First-principles data

Q: What does harmonic transition-state theory on rev-vdW-DF2 give for CH3NHCH2CH2N(CH3)CH3(a) → CH3N(CH3)CH2CH2NCH3(a) + H(a) on NiSi(111)-Ni/Si (remark: this method missed its lab check on barriers)?
A: The 200 °C forward rate constant, log10(k/s⁻¹) is 8.3, the 300 °C forward rate constant, log10(k/s⁻¹) is 9.3, the 400 °C forward rate constant, log10(k/s⁻¹) is 9.9, the log₁₀(k_−1/s⁻¹), reverse step, per site with θ = 1 for each reacting adsorbate, T = 300 °C is 1.7 and the common logarithm of the reaction probability per molecule striking the surface from the gas at 300 °C is 0.0.

Task: estimate the harmonic transition-state theory on RPBE//rev-vdW-DF2 result for CH3CH(CH3)C(CH3)CH3* → CH3C(CH3)C(CH3)CH3* + H* on Ru(0001) (remark: no saddle, as the path falls straight to the products).
Answer: 200 °C forward rate constant, log10(k/s⁻¹) 11.8, 300 °C forward rate constant, log10(k/s⁻¹) 12.1, 400 °C forward rate constant, log10(k/s⁻¹) 12.4 and log₁₀(k_−1/s⁻¹), reverse step, per site with θ = 1 for each reacting adsorbate, T = 300 °C 8.2

Q: What does harmonic transition-state theory on RPBE//rev-vdW-DF2 give for the surface step IrCl2* + H* → IrCl* + HCl* on the (111) face of iridium (remark: a bond is so stretched that an adsorbate may be little more than its pieces)?
A: The log10 of the forward rate coefficient in s⁻¹ per surface site at 200 °C, for unit coverages of the reactants is 5.1, the log10 of the forward rate coefficient in s⁻¹ per surface site at 300 °C, for unit coverages of the reactants is 6.5 and the log10 of the forward rate coefficient in s⁻¹ per surface site at 400 °C, for unit coverages of the reactants is 7.6.

Q: What does harmonic transition-state theory on rev-vdW-DF2 give for MoHO2I* → MoO2I* + H* on Mo(110) (remark: this method missed its lab check on barriers)?
A: The 200 °C forward rate constant, log10(k/s⁻¹) is 9.3, the 300 °C forward rate constant, log10(k/s⁻¹) is 10.0 and the 400 °C forward rate constant, log10(k/s⁻¹) is 10.5.